Simulation summary

crystal & space group & method & result \\
\hline
PbBa$_2$TeO$_6$ & #12 & HSE06 hybrid DFT & E$_{form}$ -1.92 eV/atom \\
MoNb$_2$TiN$_4$ & #187 & r2SCAN meta-GGA & largest atomic magnetic moment 0.29 μ_B; J$_s$ 0.08 T; magnitude of the spin polarisation P at the Fermi energy 38 %; magnetic energy difference ΔE = E$_{other}$ − E$_{FM}$ (lowest-energy other order) 0.0 meV per magnetic atom \\